[MACE-MPA-0 (machine-learned potential)] rhombohedral Y₃BiO₆ (space group R3̄): lowest zone-center optical phonon frequency (negative if imaginary) = 54.81 cm-1
[hybrid DFT (HSE06)] tetragonal TiCu₂Zn (space group P4/mmm): lowest zone-center optical phonon frequency (negative if imaginary) = 134.9 cm-1